* gaseous Pb(OEt)2: PBE0-D3(BJ) d_min(Pb-O), central atom to ligand 2.068 Å, longest Pb–O distance from central atom to ligand 2.091 Å, IAO atomic charge at the Pb center 0.96 e, Bader charge of the central Pb atom 1.24 e
* one In atom on free-standing pristine monolayer 1T-ZrS2: rev-vdW-DF2 on r²SCAN+rVV10 geometries (remark: the same calculation in r2SCAN+rVV10 missed its lab check; may not be converged) saddle-point energy for passing through, measured from the free-atom limit 2.44 eV
* H_O in a-GaZnO (Ga:Zn = 2:1), two H–Ga bonds (1.64 Å, 1.87 Å), first O neighbour of H at 2.50 Å, defect in the +1 charge state: r2SCAN meta-GGA (remark: a learned potential made the glass; this method's wavenumbers just missed their lab check) wavenumber of the stiffest harmonic H mode 1659 1/cm, H Bader charge -0.47 e
* SiO2 (space group No. 152), α-quartz type, equibiaxial tensile strain in the (11-20) plane, relaxed along the plane normal: DFT (PBEsol) average biaxial true stress at 5.2% equibiaxial strain 5.57 GPa, average biaxial true stress at 5.5% equibiaxial strain 6.07 GPa, average biaxial true stress at 6% equibiaxial strain 7.11 GPa, average biaxial true stress at 8% equibiaxial strain 11.1 GPa, average biaxial true stress at 10% equibiaxial strain 15.1 GPa, average biaxial true stress at 12% equibiaxial strain 19.0 GPa
* a single Cu adatom on Ru(0001) with Ti in a quarter of its top layer: RPBE (remark: not checked against measurements; the added element's arrangement is assumed) hopping diffusion barrier E_hop along the lowest-barrier direction 0.344 eV
* pre-reaction complex of the gas-phase protolysis Al(C2H5)3 + N2H4 → Al(NH2NH)(C2H5)2 + C2H6, spin multiplicity 1: PW6B95-D3(BJ)//ωB97X-D3(BJ) (remark: not checked against measurements) enthalpy relative to the separated reactants at 298 K -105.0 kJ/mol
* reaction Al(hfac)I2* → Al(hfac)I* + I* on Al-terminated θ-CuAl2(001), hfac: hexafluoroacetylacetonate: harmonic transition-state theory on r²SCAN+rVV10//rev-vdW-DF2 (remark: the same calculation in rev-vdW-DF2 missed its lab check on barriers; an earlier saddle may be higher) 300 °C reverse rate constant per site at unit coverages, log10(k/s⁻¹) 10.6, log10 of the reactive sticking probability at 300 °C 0.0
* Nb (space group No. 229), under uniaxial tension along [110], all other stress components relaxed: r2SCAN meta-GGA (remark: the structure may change to another form before the highest stress; past the first instability in r2SCAN) stored elastic energy at 45% elongation 849.6 meV/atom
* gaseous ZrI2, name: zirconium diiodide: ωB97X-D3(BJ) vibrational wavenumber in the harmonic approximation (mode 1 out of 3, lowest first) 23 1/cm, vibrational wavenumber in the harmonic approximation (mode 2 out of 3, lowest first) 175 1/cm, vibrational wavenumber in the harmonic approximation (mode 3 out of 3, lowest first) 284 1/cm
* bond scission in CH3CH2CH2* yielding CH3CH2CH* + H* on Si-terminated TiSi(210) (axes chosen so that b < c < a): rev-vdW-DF2 (remark: not checked against measurements) energy of reaction with all species adsorbed separately -0.25 eV
* +2 charged peroxide defect (self-trapped holes) in amorphous indium gallium zinc oxide (In:Ga:Zn = 4:2:3), within a few angstroms of one oxygen site at the valence band top, originally bonded to zinc at 1.91 Å and indium at 2.11 and 2.12 Å, Fermi level at the conduction band bottom, relative to the film without the defect: HSE06 hybrid DFT (remark: a learned potential made the glass; not checked against measurements, and a related check on crystals missed; one site in one model) E_f (q = +2) 2.98 eV
* intermediate of the gas-phase ligand exchange TiCpCl3 + Al(CH3)3 → Ti(CH3)CpCl2 + Al(CH3)2Cl, S = 0, new bonds formed and old bonds not yet broken: PW6B95-D3(BJ)//ωB97X-D3(BJ) (remark: not checked against measurements) enthalpy relative to the separated reactants at 298 K -14.9 kJ/mol
* YGe3 (space group No. 63), structure optimized with r2SCAN, axes chosen so that b > a > c: PBEsol + Boltzmann transport with a constant mean free path (remark: the same calculation in r2SCAN missed its lab check; so anisotropic that a polycrystal's value can lie far from the mean) normal Hall coefficient at 295 K (low field along a, negative for n-type conduction) -1.73 ×10⁻¹⁰ m³/C, ordinary RH at 295 K (H ∥ b, low-field limit, negative if electron-like) 3.14 ×10⁻¹⁰ m³/C, ordinary Hall resistivity per unit field ρH/B at 295 K for weak B along c (negative for electron-like conduction) 1.82 ×10⁻¹⁰ m³/C, directionally averaged low-field Hall coefficient R0 at T = 295 K 1.08 ×10⁻¹⁰ m³/C
* GaN(0001), with three Cl for every four top Ga atoms, etch step *GaCl2 + HF(g) → *GaCl2-F + H (on 1 N) (HF splitting its H-F bond), lateral cell area of 1.05 nm²: ωB97M-V//r²SCAN+rVV10 (remark: not checked against measurements; a barrierless path may exist; a higher saddle may lie on the way; the polar slab has an unscreened field; the saddle covers only a later part of the step) E(TS) − E(adsorbed state) 1.56 eV, energy of the TS referenced to the separated reactants 1.14 eV, effective activation energy Ea,eff (largest uphill climb from any state to a later one) 1.56 eV
* hydroxylated α-Al2O3(0001), with 15.3 bridging OH per nm², band of the bend of OH bonded to two Al (mixed with the bend of OH bonded to two Al and Hf; the higher in wavenumber of 2 such; 5 modes per cell) at the reacting site after the step O-H* + HfI4 → O-HfI3* + HI, 1.4 nm² cell: r²SCAN+rVV10 (remark: not checked against measurements; the product may have lower forms) per-cell infrared absorption intensity for light polarized normal to the surface 38 km/mol
* the gas-phase reaction Ti(N(CH3)2)2Cl2 → Ti(N(CH3)2)Cl2 + N(CH3)2: optB88-vdW//PBE0-D3(BJ) (remark: not checked against measurements) molar reaction enthalpy at 298 K 330.2 kJ/mol
* the fcc Rh(111) / CsCl-type IrAl(110) junction, listed from the bottom up, matched at 10:5 surface cells, strained by up to 2.7%, close-packed rows parallel: PBEsol + Landauer transport (remark: the same calculation in r2SCAN missed its lab check on sharp joins of pure metals; an idealized interface) ASR (area-specific resistance) 4.27 fΩ m², average probability that an electron coming from the lower Rh is reflected 92.4 %, mean interface reflection probability for electrons from the upper IrAl 49.4 %, specific Landauer conductance (per unit area) 0.1661 ×10¹⁵ S/m²
* clean W(110), reaction HfCpCl3 → C5H4Cl3Hf* + H* (by C-H scission; HfCpCl3 = trichloro(cyclopentadienyl)hafnium) at a full inhibitor layer of butanethiol (bound by BuSH → C4H9* + S* + ½ H2; 2.7 per nm²), lateral cell area: 1.48 nm²: r²SCAN+rVV10 (remark: the inhibitors move aside, over an unknown barrier) length of the reacting C–H bond in the transition-state structure 1.53 Å, length of the reacting H–W bond in the transition-state structure 1.82 Å, length of the reacting C–W bond in the transition-state structure 2.29 Å
* intermediate in the aqueous cleavage of the Si-F bond of Si(OSiH3)3-F (a cluster model of fluorinated SiO2) by HO2⁻ (keeping its O-O bond), 3 further explicit waters, etchant at 1 mol/L, associative path; at this point: adduct: B3LYP-D4/C-PCM Si–F_LG distance (LG: leaving group) 1.764 Å
* amorphous HfO2 with 6.7×10¹⁴ OH/cm², reaction Hf(NMe2)4 → HfC8H24N4(H)* (in which the surface's O-H bond parts, with what it took from the surface in brackets; Hf(NMe2)4 = tetrakis(dimethylamido)hafnium) at a full inhibitor layer of trimethoxy(propyl)silane (bound by Si(nPr)(OMe)3 + H* → SiC5H13O2* + CH4O; 2.5 per nm²), less one molecule per cell,, supercell area 1.19 nm², p_gas = 10 Pa: transition-state theory on rev-vdW-DF2//r²SCAN+rVV10 (remark: not checked against measurements; one patch of a glass that a learned potential made; with estimated vibrations) log10 k_fwd (k_fwd in s⁻¹, adsorbed reactant) at 250 °C 4.3
* Al6Re (space group Cmcm), Al vacancy, the 8g Al site: r2SCAN meta-GGA relaxation volume in a 224-site supercell 0.1 Å³, d_min(vacancy–Al) 2.63 Å
* mono-F-terminated Si(111), one F per top-layer Si, etch step (*Si)3Si• + XeF2(g) → (*Si)3SiF + XeF(g) (the dangling bond taking F from XeF2), lateral cell area of 1.15 nm²: r²SCAN+rVV10 (remark: this method missed its lab check on barriers; no saddle was found; semilocal DFT tends to lower or remove radicals' barriers; the barrier from the intact adsorbed state is unknown) activation barrier relative to the initial state 0.00 eV, highest overall barrier between any state and a later state, with the desorption step counted 0.10 eV
* Ce-alloyed polar Pca2₁ Hf0.5Zr0.5O2 with Ce on 12.5% of cation sites, ε_biax = +2%, (111) film, one Hf14Zr14Ce4O64 SQS, monodomain, axes: 1 long, 3 along P (P = 0 in fluorite): DFT-LDA (remark: not checked against measurements) piezoelectric tensor component e33 -1.40 C m⁻², piezoelectric tensor component e31 -1.49 C m⁻², piezoelectric tensor component e32 -1.39 C m⁻², piezoelectric tensor component e15 -0.18 C m⁻², piezoelectric tensor component e24 0.75 C m⁻²
* corundum-type Ga2O3, Li interstitial (Li_i), μi = μi(pure element) for every species: HSE06 hybrid DFT (remark: a lower state may be missing; not checked against measurements) formation energy for EF in the middle of the band gap -1.80 eV, lowest-formation-energy charge state at midgap 1 e, defect formation energy at the valence band maximum (q = +1) -4.12 eV